First-principles data

## clean (100)-oriented TiN surface, reaction [C4H3S]* + Mo(CO)6 → [C4H3S]Mo(CO)5* + CO at a full inhibitor layer of thiophene (bound by thiophene → C4H3S* + ½ H2; 3.9 per nm²), lateral cell area 1.78 nm², under 10 Pa of gas
transition-state theory on rev-vdW-DF2//r2SCAN+rVV10 results
remark: not checked against measurements; with estimated vibrations
log10 of the reaction probability per impingement at T = 250 °C: -14.5